DFT results

Task: estimate the DFT (r2SCAN) result for In3VO4 in Imm2.
Answer: lattice constant a 5.763 Å, lattice constant b 7.684 Å, lattice constant c 6.698 Å, density 5.144 g/cm³, mean distance to the nearest neighbour 1.976 Å and mean distance from V to its 4 nearest neighbours 1.730 Å

Q: What does hybrid DFT (HSE06) give for ordered Sr₀.₅Ca₀.₅CuP(112̄0) surface in P3̄m1 (4.0 Å thin film)?
A: The calculated smallest direct gap is 1.665 eV.

Q: What does DFT (r2SCAN) give for a B_C center in BaCF in C2/m (substitution level 1/8)?
A: The lattice constant a is 7.788 Å, the lattice constant b is 4.366 Å, the lattice constant c is 7.631 Å, the mean distance from the doped site to its nearest neighbour is 1.370 Å and the change in volume per atom is 0.097 %.

Task: estimate the DFT (LDA) result for BaMgGe in P2₁3 (remark: doubtful: it includes the strain energy of another functional's geometry).
Answer: energy of formation -0.49 eV/atom

Task: estimate the rev-vdW-DF2 result for Zr₃AlC₂ MAX phase.
Answer: density of states within about 0.4 eV of the Fermi level 0.307 states/eV per atom

Task: estimate the r2SCAN+D3(BJ)-ATM result for a neutral Pd interstitial in Y3Pd2 in R-3 (30-atom cell).
Answer: density of states within about 0.4 eV of the Fermi level 0.852 states/eV per atom

Q: What does TM give for HfPd₂Au(110) surface in P4/mmm (4.8 Å thin film)?
A: The work function is 4.49 eV.

Task: estimate the hybrid DFT (HSE06) result for ordered Cd₀.₆Hg₀.₂Zn₀.₂S(112̄0) surface in R3m (8.1 Å thin film).
Answer: electron affinity 4.07 eV